Calculated properties

* orthorhombic Sr₂CaAu (Cmcm): r²SCAN magnitude of the Ca quadrupole coupling constant 1.94 MHz, maximum calcium nuclear quadrupole resonance (NQR) frequency 0.408 MHz
* orthorhombic LaIrPd (Imma): r²SCAN bulk modulus B 150 GPa